First-principles data

Formula & Case & Method & Remark & Tension-positive in-plane stress of the strain-matched bulk in the direction of the 4.86 Å cell edge [GPa] & in-plane normal stress of the equally strained bulk transverse to the 4.86 Å lattice vector (positive in tension) [GPa] & σ$_{12}$ magnitude for bulk material strained to match the film (axis 1 along the 4.86 Å cell edge, axis 2 in-plane) [GPa] & Surface stress f along the 4.86 Å cell axis (f > 0 for tension) [N/m] & Transverse surface stress (90° to the 4.86 Å cell axis, tensile > 0) [N/m] & Magnitude of the shear component of the surface stress along the 4.86 Å axis [N/m] \\
\hline
free-standing (001) slab of polar orthorhombic (Pca21) HfO$_2$ with 6 cation layers & polar c axis, -3% in-plane biaxial strain, 1 OH⁻ on the P+ face and 1 H⁺ on the P− face per 25 Å² & r2SCAN+rVV10 & not checked against measurements & -16.14 & -17.71 & 0.03 & 3.66 & 0.57 & 2.01 \\